Computed values

DFT (r2SCAN) gives intermetallic Mo5PtAl2 (P-4m2, #115) a phonon-limited basal-plane resistivity at 300 K of 65.36 μΩ·cm, a phonon-induced electrical resistivity in the c direction at 300 K of 82.93 μΩ·cm, a λ_ep of 0.962 and a mean free path of electrons at 300 K of 2.405 nm.

DFT (r2SCAN) gives ordered TiIn0.5Ga0.5 (P4/mmm, #123) (on the lattice of Ti2InAl) a phonon-limited basal-plane resistivity at 300 K of 13.86 μΩ·cm, a phonon-induced electrical resistivity in the c direction at 300 K of 69.84 μΩ·cm, a λ_ep of 0.286 and a mean free path of electrons at 300 K of 7.353 nm.

DFT (r2SCAN) gives intermetallic CaCu2Al3 (P6/mmm, #191) a phonon-limited basal-plane resistivity at 300 K of 9.793 μΩ·cm, a phonon-induced electrical resistivity in the c direction at 300 K of 7.207 μΩ·cm, a λ_ep of 0.244 and a mean free path of electrons at 300 K of 18.00 nm.

DFT (r2SCAN) predicts that HfZrInN (P-3m1) has a phonon-limited basal-plane resistivity at 300 K of 25.68 μΩ·cm, a phonon-induced electrical resistivity in the c direction at 300 K of 42.62 μΩ·cm, a λ_ep of 0.440 and a mean free path of electrons at 300 K of 7.111 nm.